Within HSE06-D3//r2SCAN+rVV10, SiCl4 on dried a-SiO2, free OH density 1.4 × 10¹⁴ cm⁻², with strained, exposed Si (coverage 0.69 per nm², reacted: split into SiCl3 (on O) and Cl (on Si), 1 Si-Cl bond opened) (remark: the same calculation in r2SCAN+rVV10 missed its lab check; one small patch, and a learned potential made the glass; the surface is metastable, as it has a lower form; other products may be lower) is found to have a reaction energy for chemisorption from the gas, with reaction at the surface (negative = exothermic) of -3.54 eV. Within rev-vdW-DF2//r2SCAN+rVV10, SiMeCl3 adsorbed on hydroxylated monoclinic HfO2(-111), with 2.3 terminal OH and 2.3 bridging OH per nm² (coverage 0.76 per nm², reacted: split into SiCH3Cl2 (on Hf and O) and Cl (on Hf), 1 Si-Cl bond opened) (remark: not checked against measurements; other products may be lower) is found to have a reaction energy for chemisorption from the gas, with reaction at the surface (negative = exothermic) of -2.07 eV. Within ωB97M-V//r2SCAN+rVV10, acetylacetone (enol) adsorbed on bare GaN(10-10) (coverage 1.01 per nm², reacted: split into C5H7O2 (on Ga) and H (on N), 1 O-H bond opened) (remark: not checked against measurements; other products may be lower) is found to have a reaction energy for chemisorption from the gas, with reaction at the surface (negative = exothermic) of -3.80 eV. Within rev-vdW-DF2, AlMe3 adsorbed on W(110), with half a layer of O in threefold hollows (2×1) (coverage 0.88 per nm², reacted: split into AlC2H6 (on O) and CH3 (on W), 1 Al-C bond opened) (remark: not checked against measurements; counts from the monomer, though the vapour can be largely dimers; other products may be lower) is found to have a reaction energy for chemisorption from the gas, with reaction at the surface (negative = exothermic) of -2.14 eV. Within vdW-DF2, H2O adsorbed on bare θ-TaN(0001), ending in Ta (coverage 1.12 per nm², reacted: split into O (on Ta) and 2 × H (on Ta), 2 O-H bonds opened) (remark: the same calculation in r2SCAN+rVV10 missed its lab check; the surface is metastable, as it has a lower form; other products may be lower) is found to have a reaction energy for chemisorption from the gas, with reaction at the surface (negative = exothermic) of -5.10 eV. hexafluoroacetylacetone (enol) adsorbed on bare anatase TiO2(101) (coverage 0.86 per nm², reacted: split into C5HO2F6 (on Ti) and H (on O), 1 O-H bond opened) was studied in RPBE-D3//r2SCAN+rVV10 (remark: not checked against measurements; other products may be lower), where its reaction energy for chemisorption from the gas, with reaction at the surface (negative = exothermic) equals -0.96 eV. Within r2SCAN+rVV10, CF precursor or reactant on an unpassivated α-Al2O3(0001) surface (coverage 0.73 per nm², reacted: split into C (on Al and O) and F (on Al), 1 C-F bond opened) (remark: not checked against measurements; other products may be lower) is found to have a reaction energy for chemisorption from the gas, with reaction at the surface (negative = exothermic) of -2.81 eV. NH2 on Cl-terminated Si0.5Ge0.5(100)-(2×1), with one Cl per dimer atom (coverage 0.82 per nm², reacted: its N on 1 Ge and 1 Si, inserted into a surface bond, and in the surface 1 Ge-Si bond opened) was studied in HSE06-D3//r2SCAN+rVV10 (remark: not checked against measurements; electrons probably enter the slab's conduction band, so it's sensitive to the cell and method; one random arrangement of the alloy; other products may be lower), where its reaction energy for chemisorption from the gas, with reaction at the surface (negative = exothermic) equals -2.16 eV. Within HSE06-D3//r2SCAN+rVV10, MeSH adsorbed on bare Si(100), with buckled dimers (p(2×2)) (coverage 0.85 per nm², reacted: split into CH3S (on Si) and H (on Si), 1 S-H bond opened) (remark: the same calculation in r2SCAN+rVV10 missed its lab check; other products may be lower) is found to have a reaction energy for chemisorption from the gas, with reaction at the surface (negative = exothermic) of -2.78 eV. AlCl3 on clean monoclinic ZrO2(001) (coverage 0.93 per nm², reacted: split into AlCl2 (on O and Zr) and Cl (on Zr), 1 Al-Cl bond opened) was studied in ωB97M-V//r2SCAN+rVV10 (remark: not checked against measurements; counts from the monomer, though the vapour can be largely dimers; the surface is metastable, as it has a lower form; other products may be lower), where its reaction energy for chemisorption from the gas, with reaction at the surface (negative = exothermic) equals -5.17 eV. Within RPBE-D3//r2SCAN+rVV10, Si2Cl6 adsorbed on the fluorinated wurtzite ZnO(10-10) surface with a surface F density of 11.9 nm⁻² (coverage 0.75 per nm², reacted: split into Si2Cl4 (on F and O) and 2 × Cl (on Zn), 2 Si-Cl bonds opened) (remark: not checked against measurements; the surface is metastable, as it has a lower form; other products may be lower) is found to have a reaction energy for chemisorption from the gas, with reaction at the surface (negative = exothermic) of -0.77 eV. Sn(tBu)(NMe2)3 adsorbed on bare Cu(111) (coverage 0.67 per nm², reacted: split into SnC8H21N2 (on Cu) and C2H6N (on Cu), 1 Sn-N and 1 C-H bonds opened and 1 N-H bond formed) was studied in r2SCAN+rVV10 (remark: this method missed its lab check; other products may be lower), where its reaction energy for chemisorption from the gas, with reaction at the surface (negative = exothermic) equals -2.86 eV.